RPBE//rev-vdW-DF2 predicts that CCC(C)O* dissociation into CCO* and C2* on Mo(110) (remark: not checked against measurements) has a surface reaction energy ΔE, each adsorbate in its own cell of -1.02 eV.
optB88-vdW//rev-vdW-DF2 predicts that the decomposition of adsorbed Ta(CH$_{3}$CH(CH$_{2}$)CH$_{3}$)Br$_{4}$ to adsorbed Ta(CH$_{3}$C(CH$_{2}$)CH$_{3}$)Br$_{4}$ and an adsorbed hydrogen atom on the aluminum-terminated (110) surface of Al$_{3}$Ta (remark: this method puts whole depositions too far uphill) has a surface reaction energy ΔE, each adsorbate in its own cell of 0.51 eV.
r²SCAN+rVV10//rev-vdW-DF2 predicts that the elementary step *PH → *H + *P on the Ni/Si-terminated (111) surface of NiSi (remark: not checked against measurements) has a surface reaction energy ΔE, each adsorbate in its own cell of -0.88 eV.
r²SCAN+rVV10//rev-vdW-DF2 predicts that the reaction Ti(HN(CH3)2)N* → TiN* + HN(CH3)2* on N/Ti-terminated TiN(100) (remark: this method puts whole depositions too far uphill) has a surface reaction energy ΔE, each adsorbate in its own cell of 0.35 eV.
RPBE//rev-vdW-DF2 gives the reaction Rh(acac)(CO)2* → Rh(CH3C(O)CC(CH3)O)(CO)2* + H* on Al/Rh-terminated RhAl(110) (acac: acetylacetonate) (remark: this method puts whole depositions too far uphill) a surface reaction energy ΔE, each adsorbate in its own cell of -0.67 eV.
r²SCAN+rVV10//rev-vdW-DF2 gives the ligand-loss step Co(cyclo[C(CHCH$_{3}$)CHCHCHCH])(ad) → cyclo[C(CHCH$_{3}$)CHCHCHCH](ad) + Co(ad) on the Al/Co-terminated (110) facet of CoAl (remark: this method puts whole depositions too far uphill; the energy of spin polarization is rev-vdW-DF2's; the program warned about an electronic state; the slab's lower magnetic state isn't used) a surface reaction energy ΔE, each adsorbate in its own cell of 0.73 eV.
RPBE//rev-vdW-DF2 predicts that RuO$_{4}$* → RuO$_{3}$* + O* on Ru(0001) precovered with 7.9 CO/nm² (lateral cell area: 1.02 nm²) (remark: this method puts whole depositions too far uphill; a bond is so stretched that an adsorbate may be little more than its pieces; an adsorbed state may be short-lived; it may split as it lands; a ligand has nearly left the adsorbed molecule) has a surface reaction energy ΔE, each adsorbate in its own cell of -0.86 eV.
r²SCAN+rVV10 predicts that the reaction ZrCp(NMe2)3 → Zr(C5H5)(NMe2)2* + NMe2* (ZrCp(NMe2)3 = (cyclopentadienyl)tris(dimethylamido)zirconium) on bare W(110) (1.13 nm² cell) (remark: not checked against measurements) has an energy change from isolated reactants to adsorbed products, surface annealed of -4.48 eV.
HSE06-D3(BJ)//r²SCAN+rVV10 with a ωB97M-V cluster correction predicts that the etch step (*O)3Zr(OH) + HF(g) + H2O(g) → (*O)3ZrF + H2O(g) + H2O(g) (HF replacing OH, with H2O as the proton's relay; Zr in place of the reacting Si atom) on single-silanol-terminated (101) surface of α-cristobalite SiO$_{2}$ with a hydroxyl density of 4.9 nm⁻² (1.63 nm² slab model) (remark: not checked against measurements) has a reaction energy from separated reactants to separated products of -0.53 eV, a relative energy of the adsorbed product state (separated reactants = 0) of -1.57 eV and a combined desorption energy of the two volatile products of 1.04 eV.
rev-vdW-DF2 on r²SCAN+rVV10 geometries predicts that the reaction Si-CH3 + H2S → Si-SH + CH4 of one molecule with one Si-CH3 bond in Si$_{27}$C$_{18}$O$_{45}$H$_{54}$ supercell representing low-k OSG (SiCOH) with 2 terminal methyls per 3 Si (on average for 3 bonds taken as representative) (remark: the same calculation in r2SCAN+rVV10 missed its lab check on reaction energies; the glass is a bond-switching model) has a ΔE$_{rxn}$ (vs. free molecule + empty glass, by-product removed to the gas phase, negative = favourable) of -0.62 eV.
optB88-vdW//r²SCAN+rVV10 predicts that the reaction O-H* + Hf(NMe2)4 → O-Hf(NMe2)3* + HNMe2 (Hf(NMe2)4 = tetrakis(dimethylamido)hafnium) at a full inhibitor layer of acetylacetone (enol) (bound by Hacac + OH* → C5H7O2* + H2O; 3.3 per nm²), less one molecule per cell, on amorphous HfO2 with 6.7 OH per nm² (1.19 nm² cell) (remark: not checked against measurements; a surface atom is drawn up, over an unknown barrier; one patch of a glass that a learned potential made) has a ΔE$_{rxn}$ (separated reactants → adsorbed products) of -0.73 eV and a reaction energy from the separated reactants to the separated products of -0.13 eV.
HSE06-D3(BJ)//r²SCAN+rVV10 gives the reaction O-H* + O-Zr(NEtMe)3* → (O)2Zr(NEtMe)2* + HNEtMe (later ligand exchange; following O-H* + Zr(NEtMe)4 → O-Zr(NEtMe)3* + HNEtMe; the grafted Zr is bonded to one O and one OH of the surface) on amorphous InGaZnO4 with 6.9 OH per nm² (1.16 nm² cell) (remark: not checked against measurements; may be largely strain; one patch of a glass that a learned potential made; other bonds change too) a reaction energy to the separated products of -0.11 eV, a pre-desorption reaction energy (to adsorbed products) of -1.12 eV and an energy of desorption of the gaseous product of 1.01 eV.
RPBE//rev-vdW-DF2 gives the reaction Al(Me-amd)(CH3)2* → Al(CH3)2* + Me-amd* on Al-terminated RuAl(100) (Me-amd: N,N'-dimethylacetamidinate) (remark: this method puts whole depositions too far uphill) a surface reaction energy ΔE, each adsorbate in its own cell of -0.42 eV.
rev-vdW-DF2 gives the surface reaction Al(C$_{2}$H$_{5}$)I_ads → AlI_ads + C$_{2}$H$_{5}$_ads at the Al-terminated (001) surface of θ-CuAl$_{2}$ (remark: this method puts whole depositions too far uphill) a surface reaction energy ΔE, each adsorbate in its own cell of 0.17 eV.
optB88-vdW//r²SCAN+rVV10 gives the reaction HfCp(NMe2)3 → C11H22HfN3* + H* (by C-H scission; HfCp(NMe2)3 = (cyclopentadienyl)tris(dimethylamido)hafnium) on bare Cu(111) (0.88 nm² cell) (remark: not checked against measurements) a ΔE$_{rxn}$ (separated reactants → adsorbed products) of -0.70 eV.
r²SCAN+rVV10//rev-vdW-DF2 predicts that the reaction Mo((CH3)3CN)(N(CH3)2)* → Mo((CH3)3CN)* + N(CH3)2* on Si-terminated Mo3Si(110) (remark: this method puts whole depositions too far uphill) has a surface reaction energy ΔE, each adsorbate in its own cell of 0.27 eV.